crystal	symmetry	system	functional	remark	result
InMnAgTe₃	P1	neutral Ag vacancy, 36-atom supercell, referenced to the pure elements	PET-OMat-S (machine-learned potential)	-	defect formation energy 0.44 eV
Sn₂SSe₂Te	Imm2	-	GGA-PBEsol	-	N(E) within ~0.4 eV of EF 0.218 states/eV per atom
SnZnRhIr	F-43m	-	GGA-PBEsol	-	average volume per atom 15.0 Å³/atom
AlInCu₂S₂Se₂	C2	-	GGA-PBEsol	-	calculated band gap 0.50 eV
CuURbS₃	Cmcm	Cl-on-S substitution (5-fold site), 1/18 substitution	SevenNet-l3i5 (machine-learned potential)	-	substitution energy E_sub -0.20 eV
MgLiCsS₂	C2/m	Te-on-S substitution (5-fold site), 1/12 substitution	evGW0@r2SCAN	-	calculated maximum bandgap in the neighbourhood of the Fermi energy 4.333 eV; calculated electronic gap between occupied and empty levels 4.333 eV
β-Ti3Au	Pm-3n	Na substituting for Au, 1 in 8	GGA-PBEsol	-	N(E) within ~0.4 eV of EF 1.137 states/eV per atom
CdI2-type ZrTe₂	-	Re-on-Zr substitution, 1/9 substitution	r2SCAN+rVV10	doubtful: it includes the strain energy of another functional's geometry	substitution energy E_sub 4.26 eV